DFT results

BEEF-vdW gives neutral carbon at an interstitial site (Cᵢ) in ordered MgRh₂Sn₀.₅Ge₀.₅ (#123) (32 atoms/cell) an electronic DOS in a window of about ±0.4 eV centered on the Fermi energy of 0.491 states/eV per atom. GFN1-xTB (tight binding) predicts that ordered Ge₀.₇₅Si₀.₂₅ (#63) has a calculated energy separation between the highest filled and lowest empty states of 0.047 eV. TASK gives the (010) surface of Y2PtSi (Amm2) (9.9 Å film) an electronic DOS in a window of about ±0.2 eV centered on the Fermi energy of 0.652 states/eV per atom. PBEsol predicts that the (100) surface plane of V-Co-Ga compound VCo₄Ga₃ (#139) (slab thickness = 8.0 Å) has a surface energy σ of 1.9 J m-2. HSE06 predicts that a neutral O interstitial in BaSrZnAl (R3m) (28-atom cell) has an electronic DOS in a window of about ±0.4 eV centered on the Fermi energy of 0.740 states/eV per atom. AM05 gives Re substituting for Si (site 2 of 3) in orthorhombic BaSi2 (Pnma) (1 in 16) a calculated energy separation between the highest filled and lowest empty states of 0.000 eV. r2SCAN+SOC gives Ru₂O₅ (ruthenium oxide) (#12) an electronic DOS in a window of about ±0.2 eV centered on the Fermi energy of 0.348 states/eV per atom. HISS gives the MnBaP₂Se₈ (101̄0) surface (#147) (slab thickness = 5.3 Å) (remark: doubtful) an IP of 5.9 eV. PBEsol predicts that a (100)-oriented film of Pt-Ni compound Pt₄Ni₅ (~8 Å thick ({110} of the parent cubic lattice), outermost Ni replaced by Co) has a net magnetization of 0.8 μ_B/atom. HSE06 predicts that neutral lithium at an interstitial site (Liᵢ) in ordered Ge₀.₂₅Si₀.₇₅ (#157) (72 atoms/cell) has a calculated largest eigenvalue gap in the neighborhood of the Fermi level of 1.008 eV and a calculated energy separation between the highest filled and lowest empty states of 0.000 eV. SG4 predicts that the Nb-Cr-W-Os compound NbCrW₂Os₁₂ (#156) has an electronic DOS in a window of about ±0.4 eV centered on the Fermi energy of 0.844 states/eV per atom and a ΔH_mix relative to NbWOs₆ (P3̄m1) and CrWOs₆ (P3̄m1) of 8.835 meV atom⁻¹. PBEsol predicts that neutral antisite indium on the gold sublattice (In_Au) (site 3 of 7) in Au-Cu-In compound Au₁₂CuIn₃ (#38) (32 atoms/cell) has an electronic DOS in a window of about ±0.4 eV centered on the Fermi energy of 0.303 states/eV per atom. rVV10 predicts that the (110) surface of ScCu2Al (Fm-3m) (8.7 Å film) has a work function of 4.1 eV. r2SCAN+rVV10 predicts that the (101) surface of ZrNbN (P4/nmm) (9.1 Å film) has a calculated band gap of 0.0 eV. HSE06 predicts that Nb4Mo (I4/m) (remark: doubtful: it includes the strain energy of another functional's geometry) has an E_f of -0.1 eV atom⁻¹. MS-PBEl predicts that Sc₈Si₄CN (#65) (remark: doubtful: it includes the strain energy of another functional's geometry) has a ΔH_mix relative to Sc₄Si₂N (I4/mmm) and Sc₄Si₂C (I4/mmm) of -1.587 meV atom⁻¹.